Compound; Space group; System; Functional; Remark; Result
polar orthorhombic (Pca21) ZrO2 with Sr on 3.12% of the cation sites and compensating vacancies on 1.56% of the O sites; -; (001) film at -1% biaxial strain, one quasi-random Zr31SrO63 cell; r²SCAN+rVV10; -; "volume per cation site 33.70 Å³; mean polar displacement of the anions from their fluorite sites 0.291 Å; mean in-plane stress (positive if tensile) -4.4 GPa"
monoclinic zirconium oxide; -; V_O–C_O pair, lowest-energy configuration for each charge state; HSE06; not checked against measurements; "relaxation volume (charge -2, Fermi level at the valence band top) 5.8 Å³; relaxation volume (charge -2, Fermi level at the conduction band bottom) 6.9 Å³; slope of the formation energy with tensile biaxial strain in the (001) plane (charge -2, Fermi level at the valence band top) -160 meV/%; slope of the formation energy with tensile strain under uniaxial stress along [100] (charge -2, Fermi level at the valence band top) -123 meV/%"
tetragonal moly disilicide; I4/mmm, no. 139; Mn_Si defect; r²SCAN; -; "relaxation volume (225-site supercell) 3.8 Å³; distance from the defect atom to the nearest Si atom 2.57 Å; Bader charge of the Mn defect atom 0.58 e; local magnetic moment of the Mn defect atom along the cell's 3.72 μB"
Pt5AgSi; P4/mmm; (111) top surface, current along [1-10], single crystal with fully diffuse surfaces; r²SCAN + a Boltzmann size-effect model; "not checked against measurements; its bulk resistivity comes from a calculation that missed its lab check"; "thin-film resistivity at 295 K (5 nm thick) 19.5 μΩ cm; thin-film resistivity at 295 K (10 nm thick) 16.1 μΩ cm; thin-film resistivity at 295 K (20 nm thick) 14.2 μΩ cm"
diffusion of the Al interstitial or interstitialcy along the Σ13 (510)[001] symmetric tilt grain boundary in diamond-cubic Si; -; in the +1 charge state; PBEsol; "not checked against measurements; no finite-size charge correction"; "migration barrier (along [001]) 1.57 eV; migration barrier (along [1-50]) 1.38 eV"
wurtzite AlN; P63mc; Al on N's site, charge +1, spin 3/2, about C3v symmetry, nucleus: N with 4 Al at 1.86 to 1.91 Å, 3.19 Å from the atom with the most spin, mean of 6 alike; PBEsol on HSE06 geometries; -; "isotropic ¹⁴N hyperfine coupling a 4.86 MHz; axial ¹⁴N hyperfine coupling b (A∥ = a + 2b) 1.05 MHz; net spin on the atom (in its Voronoi cell) 0.064 electrons"
loss of one H atom from adsorbed CHNH to the surface, forming CNH* and H*, on Al-terminated Al3Ti(110); -; -; r²SCAN+rVV10//rev-vdW-DF2; the same calculation in rev-vdW-DF2 missed its lab check; activation barrier from the adsorbed reactant 1.05 eV
Ba-doped polar orthorhombic ZrO2 (Pca2₁) with Ba on 3.12% of cation sites and charge-compensating vacancies on 1.56% of O sites; -; -3% biaxially strained (001) film, disorder represented by a single Zr31BaO63 SQS, concerted polarization flip via Pbcm as the oxygens pass between cations from one side of their plane to the other; LDA; not checked against measurements; "switching barrier 96.7 meV per formula unit; energy of the reversed state relative to the start, with the dopants left in place -0.1 meV per formula unit; spontaneous polarization (half the charge switched along c) 61.9 μC/cm²"
α-quartz silicon dioxide; -; Ga_Si defect, charge -1, atom: Si with 4 O at 1.58 to 1.63 Å, 3.1 Å from the defect; r²SCAN; -; "Bader charge of Si (ground state) 3.25 e; change in the Bader charge of Si (from the perfect crystal) -0.01 e"
a-In–Ga–Zn–O with cation ratio In:Ga:Zn = 1:1:4; -; "Zn atom (bonded to 3 O; to 4 O without the defect; 1.48 Å from the defect) at an O vacancy (charge 0; the missing O was bonded to 4 Zn; nearest metals Zn at 1.5 Å, Zn at 1.8 Å, Zn at 1.9 Å, Zn at 3.2 Å and Zn at 3.3 Å)"; LAK on r²SCAN geometries; "such values missed their lab check; a learned potential made the glass"; quadrupole coupling C_Q of ⁶⁷Zn 12.0 MHz
the gas-phase dissociation SnMe3(SiMe3) → SnMe3 + SiMe3; -; -; r²SCAN-D4//ωB97X-D3(BJ); not checked against measurements; bond dissociation energy at 0 K 2.70 eV
cubic zirconium mononitride; Fm-3m, no. 225; coherent twin on (111) whose composition plane is a cation layer; r²SCAN; rough; expansion normal to the fault 0.08 Å
B at the Cu(111)/bcc Ta(110) coincidence interface; -; most stable solute site, one solute atom every 0.78 nm², 14:10 match of surface cells, rotated 10.2°, Ta strained 3.1% and -2.7% in-plane; r²SCAN; an idealized interface, with no sites tried inside the Ta; "shortest B-Cu distance from the solute 2.01 Å; shortest B-Ta distance from the solute 2.19 Å; Bader charge of the B solute -1.09 e; Voronoi volume of the B solute 9.6 Å³"
tetragonal TiAl2; I41/amd, no. 141; r²SCAN geometry; LAK; -; "ballistic conductance per area (across the (001) plane) 0.259 ×10¹⁵ S/m²; ballistic conductance per area (across the (100) plane) 0.402 ×10¹⁵ S/m²; ballistic conductance per area (across the (110) plane) 0.413 ×10¹⁵ S/m²; ballistic conductance per area (across the (101) plane) 0.399 ×10¹⁵ S/m²; ballistic conductance per area (across the (111) plane) 0.412 ×10¹⁵ S/m²"
gas-phase reaction NbCl4(SH) → NbCl4 + SH; -; -; a collision-limit estimate on ωB97M-V//PBE0-D3(BJ); not checked against measurements; "log10 of an upper bound on the high-pressure rate constant in s⁻¹ (200 °C) -3.6; log10 of an upper bound on the high-pressure rate constant in s⁻¹ (300 °C) 0.1; log10 of an upper bound on the high-pressure rate constant in s⁻¹ (400 °C) 2.7"
hexagonal Ti2AlC; P63/mmc, no. 194; copper interstitial migration; r²SCAN; -; "Bader charge of Cu (in the lowest state) -2.40 e; magnetic moment of Cu (in the lowest state) 0.0 μB; relaxation volume (in the lowest state) 8.1 Å³; shortest Cu-Al distance (in the lowest state) 2.23 Å; shortest Cu-Ti distance (in the lowest state) 2.85 Å"